DFT results

With rev-vdW-DF2, we obtain for adsorbed NH2 on bare W(110) (coverage 0.88 per nm², reacted: split into NH (on W) and H (on W), 1 N-H bond opened) (remark: the same calculation in r2SCAN+rVV10 missed its lab check; other products may be lower) an energy change on reactive adsorption of the gas-phase molecule (negative if exothermic) of -4.88 eV.